Calculated properties

formula  symmetry  case  theory  ionization potential [eV]  expt.
Na2ReI3Br3  -  sheet  hybrid DFT (HSE06)  7.2  -
CdPbTe2  R-3m  (10-10) surface, 5.2 Å film  DFT-PBE  4.6  -
sodium iodide  Fm-3m  (110) surface, 9.0 Å film  HSEsol  6.4  NaI (Fm-3m): ionisation energy = 7.3 eV (photoemission threshold)
Ga3Al2AsSb4  Imm2  (100) surface, 4.3 Å film  DFT-PBEsol  4.9  -